Computed values

Formula, Symmetry, Method, Remark, Result
MgBeGe₂As₄, I4̄, MACE-MPA-0 (machine-learned potential), -, bulk modulus 65 GPa
MgPt₂In, I4/mmm, optB88-vdW, without LO-TO splitting, maximum zone-center phonon frequency (no LO-TO splitting) 279 cm⁻¹